Q: What does DFT-LDA give for Nb2W3C2N3 [Pm] ((010) biaxial strain, ε = +2%)?
A: The longest distance from N to its first shell of neighbours is 2.231 Å and the strain normal to the (010) plane is -0.803 %.

Q: What does PBE+D3(BJ) give for Zr2WMoS8 [Pm] ((001) biaxial strain, ε = +3%)?
A: The lattice constant a is 6.035 Å, the lattice constant b is 3.404 Å, the lattice constant c is 11.76 Å, the density is 5.025 g/cm³, the mean distance to the nearest neighbour is 2.461 Å and the shortest distance from Zr to its first shell of neighbours is 2.542 Å.

Task: estimate the rev-vdW-DF2 result for SnWO5 [Pmma] ((001) biaxial strain, ε = -1.6%).
Answer: longest distance from O to its first shell of neighbours 2.181 Å and strain normal to the (001) plane 3.725 %

Q: What does PBE0@PBE give for Mg2CdZnSe4 [Pm] (uniaxial [100] strain of +2%)?
A: The computed band gap is 3.02 eV.

Q: What does DFT (PBE) give for MgZn2S2Se [P3m1] (+3% biaxial strain in the (0001) plane)?
A: The strain normal to the (0001) plane is -1.881 %.

Task: estimate the DFT (PBE) result for Be3ZnSe4 [P-43m].
Answer: bulk modulus 70 GPa

Task: estimate the AM05 result for rock-salt GeC.
Answer: density of states within about 0.2 eV of the Fermi level 0.422 states/eV per atom and mean Fermi velocity 7.035 10⁵ m/s

Q: What does PBE0 give for otavite (CdCO3) [R-3c]?
A: The computed band gap is 5.55 eV.

Q: What does DFT (PBEsol) give for CuGaSn [I4mm]?
A: The volume is 17.9 Å³/atom.

Q: What does DFT (r2SCAN) give for wurtzite InSb [P63mc]?
A: The bulk modulus is 43 GPa.
Experimentally, InSb (zincblende, F-43m) has a bulk modulus of 47.4 GPa.

Q: What does DFT (PBE) give for YPb2TaO6 [Amm2] (uniaxial [010] strain of +3%)?
A: The longest distance from Y to its first shell of neighbours is 2.388 Å and the mean transverse strain is -0.631 %.

Q: What does PET-MAD-S 1.6 (machine-learned potential) give for rock-salt NbC ((001) biaxial strain, ε = +2.4%)?
A: The lowest optical phonon at the zone centre (negative if imaginary) is 375.3 cm⁻¹.

Task: estimate the DFT (PBE) result for GeSi2N4 [R3m] (uniaxial [1-100] strain of -2.4%) (remark: doubtful).
Answer: hole mass (harmonic mean over directions) 0.814 m_e and energy relative to the unstrained cell 9.095 meV/atom

Q: What does GFN1-xTB (tight binding) give for Co3NiSi8 [C2/m] (+1% [010] uniaxial strain, lateral dimensions fixed)?
A: The energy relative to the unstrained cell is 0.985 meV/atom and the uniaxial stress, positive in tension is 2.044 GPa.

Task: estimate the DFT (r2SCAN) result for WC-type NbN (uniaxial [1-100] strain of +2%).
Answer: density of states within about 0.2 eV of the Fermi level 0.083 states/eV per atom, energy relative to the unstrained cell 6.700 meV/atom and uniaxial stress, positive in tension 9.859 GPa

Q: What does DFT (PBEsol) give for LiPtAuGa [F-43m]?
A: The formation energy is -0.47 eV/atom.

Q: What does PBEsol0 give for Sr2GeMnO6 [P-3m1] (P = 1.5 GPa) (remark: not the ground state)?
A: The largest spin moment on one atom is 2.600 μB.

Q: What does PBE+D3(BJ) give for alpha-ZnCl2?
A: The energy relative to the Pna21 structure is -2.72 meV/atom.

Task: estimate the PET-OMat-S (machine-learned potential) result for CrFeB [Fmmm].
Answer: formation energy -0.32 eV/atom

Task: estimate the BLYP result for ZrMo3N4 [P2/m].
Answer: density of states within about 0.2 eV of the Fermi level 0.495 states/eV per atom

Task: estimate the rSCAN result for LaLuAl2O6 [R32].
Answer: mean electron effective mass 1.48 m_e

Task: estimate the MACE-MPA-0+D3(BJ) (machine-learned potential) result for CaZrO3 [R-3] (remark: without LO-TO splitting).
Answer: highest zone-center phonon frequency 627 cm-1

Task: estimate the DFT (PBE) result for TaSi3C4 [P3m1] (remark: doubtful: it includes the strain energy of another functional's geometry).
Answer: formation energy -0.12 eV/atom

Q: What does DFT (PBEsol) give for AgCuPdSb [F-43m] (at the lattice parameters of AgCuPdAl)?
A: The computed band gap is 0.00 eV.